Calculated properties

formula	space group	theory	remark	energy of mixing from TiBiRu2O6 and TiBiAl2O6 in the R3 structure [meV/atom]
TiBiAlRuO$_{6}$	R3	optB88-vdW	doubtful: it includes the strain energy of another functional's geometry	-46.82